Calculated properties

BaSnHf2O6 [P4/mmm]
functional: PBE
remark: doubtful
mean electron mass: 0.85 m_e